First-principles data

Task: estimate the DFT (r2SCAN) result for SrPtIn3 [I4mm].
Answer: D_calc 8.10 g cm⁻³, E_compound − E_competing phases 33 meV per atom, cohesive energy of the solid 3.59 eV/atom and density of states at the Fermi level 0.42 per eV per atom

Q: What does DFT (r2SCAN) give for NaZnP [P4/nmm, tetragonal]?
A: The D_calc is 3.56 g cm⁻³, the E_compound − E_competing phases is 21 meV per atom and the cohesive energy of the solid is 2.51 eV/atom.

Task: estimate the HSE06+D3 result for NbRuSb [F-43m, cubic].
Answer: calculated energy gap 0.97 eV

Task: estimate the DFT (r2SCAN) result for antiperovskite Lu3InN [Pm-3m, cubic].
Answer: net magnetization 0.00 μ_B/atom

Task: estimate the G₀W₀@r²SCAN (with r²SCAN's spin-orbit coupling added) result for TlLuTe2 [R-3m, rhombohedral].
Answer: calculated Eg^dir (G0W0+SOC) 2.26 eV and calculated difference between the direct and fundamental band gaps (G0W0+SOC) 0.98 eV

Q: What does r²SCAN+rVV10 give for rubidium lead triiodide [Cmcm, orthorhombic]?
A: The electron density-of-states effective mass is 1.42 m0, the smallest principal value of the conduction-band effective mass tensor is 0.27 m0, the heaviest principal electron mass is 3.15 m0, the energy separation to the next conduction band at the CBM is 0.22 eV, the hole density-of-states effective mass is 1.23 m0 and the effective hole mass mh* along the direction of smallest mass is 0.44 m0.

Q: What does DFT (r2SCAN) give for hexagonal LiZnSb [P63mc]?
A: The D_calc is 5.31 g cm⁻³, the E_compound − E_competing phases is -45 meV per atom and the cohesive energy of the solid is 2.32 eV/atom.
When it is measured, the density is 5.222 g/cm³ (GaGeLi type).

Task: estimate the DFT (r2SCAN) result for L10 CoPt.
Answer: calculated energy gap 0.00 eV
When CoPt (phase not stated) is measured, the band gap is 0 eV (metallic, no gap).